First-principles data

CsSn<sub>2</sub>F<sub>5</sub> (Imm2, no. 44) by r2SCAN+rVV10 => E<sub>form</sub> -2.61 eV atom⁻¹
NaTlAl<sub>2</sub>Te<sub>4</sub> (I422, no. 97) by r2SCAN+rVV10 => E<sub>form</sub> -0.68 eV atom⁻¹
RbAuP (Cmce, no. 64) by DFT (r2SCAN) => E<sub>form</sub> -0.57 eV atom⁻¹
CuBe3 (P63/mmc) by DFT (r2SCAN) => E<sub>form</sub> -0.07 eV atom⁻¹
CdZn(SCN)<sub>4</sub> (P1, no. 1) by DFT (r2SCAN) => E<sub>form</sub> 0.05 eV atom⁻¹
Na<sub>2</sub>PbSeBr<sub>2</sub> (I4/mmm, no. 139) by optB86b-vdW => E<sub>form</sub> -1.22 eV atom⁻¹
ZrAgGe (P4/nmm, no. 129) by DFT (r2SCAN) => E<sub>form</sub> -0.49 eV atom⁻¹
TaRe (Pm-3m, no. 221) by DFT (r2SCAN) => E<sub>form</sub> -0.51 eV atom⁻¹
MoReO<sub>4</sub>F<sub>2</sub> (P4/mmm, no. 123) by r2SCAN+rVV10 => E<sub>form</sub> -2.05 eV atom⁻¹
BaSnGeF (P4/nmm, no. 129) by r2SCAN+rVV10 => E<sub>form</sub> -1.78 eV atom⁻¹
Li2PtAu (I4/mmm) by DFT-PBEsol => E<sub>form</sub> -0.50 eV atom⁻¹
CdAlSbSe (Pmn2<sub>1</sub>, no. 31) by r2SCAN+rVV10 => E<sub>form</sub> -0.51 eV atom⁻¹
RhTe<sub>2</sub> (Fm-3m, no. 225) by DFT (r2SCAN) => E<sub>form</sub> -0.12 eV atom⁻¹
Li<sub>2</sub>HfI<sub>6</sub> (R-3, no. 148) by r2SCAN+rVV10 => E<sub>form</sub> -1.20 eV atom⁻¹
CsInSBr2 (Pmc21) by r2SCAN+rVV10 => E<sub>form</sub> -1.33 eV atom⁻¹
CsRb<sub>2</sub>Au<sub>3</sub>As<sub>2</sub> (R-3m, no. 166) by r2SCAN+rVV10 => E<sub>form</sub> -0.58 eV atom⁻¹
LiScS<sub>2</sub> (R-3m, no. 166) by DFT (r2SCAN) => E<sub>form</sub> -2.03 eV atom⁻¹
Na<sub>2</sub>PtBr<sub>6</sub> (P-3, no. 147) by r2SCAN+rVV10 => E<sub>form</sub> -0.98 eV atom⁻¹; vs experiment: Na2PtBr6 (phase not stated): formation enthalpy = -221.8 kcal/mol (298 K)
K2NiF5 (P4/mmm) by r2SCAN+U => E<sub>form</sub> -2.57 eV atom⁻¹
RbScP2O7 (R3m) by DFT-PBEsol => E<sub>form</sub> -2.69 eV atom⁻¹
LaMg2I7 (C2/m) by HSE06+D3 => E<sub>form</sub> -1.42 eV atom⁻¹
Sr<sub>2</sub>Pt (R-3m, no. 166) by DFT-PBEsol => E<sub>form</sub> -0.56 eV atom⁻¹
TlAuTe<sub>2</sub> (C2/m, no. 12) by r2SCAN+rVV10 => E<sub>form</sub> -0.13 eV atom⁻¹
Na<sub>2</sub>CdZnF<sub>6</sub> (P2<sub>1</sub>/c, no. 14) by DFT (r2SCAN) => E<sub>form</sub> -2.71 eV atom⁻¹
AgAlSnS<sub>4</sub> (I-4, no. 82) by r2SCAN+rVV10 => E<sub>form</sub> -0.69 eV atom⁻¹
Cs<sub>2</sub>OsO<sub>2</sub>F<sub>4</sub> (I4/mmm, no. 139) by r2SCAN+rVV10 => E<sub>form</sub> -2.27 eV atom⁻¹
MgNiH<sub>3</sub> (Pm-3m, no. 221) by DFT (r2SCAN) => E<sub>form</sub> -0.19 eV atom⁻¹
LaPd<sub>5</sub>Al<sub>2</sub> (I4/mmm, no. 139) by DFT (r2SCAN) => E<sub>form</sub> -0.90 eV atom⁻¹
NbMoO5(OH) (Pc) by DFT (r2SCAN) => E<sub>form</sub> -2.21 eV atom⁻¹
NbP<sub>5</sub>O<sub>15</sub> (C2, no. 5) by DFT (r2SCAN) => E<sub>form</sub> -2.27 eV atom⁻¹
Mg<sub>3</sub>Ga<sub>4</sub>Se<sub>9</sub> (P-3m1, no. 164) by r2SCAN+rVV10 => E<sub>form</sub> -0.99 eV atom⁻¹
LiGeBr3 (R3c) by r2SCAN+rVV10 => E<sub>form</sub> -1.02 eV atom⁻¹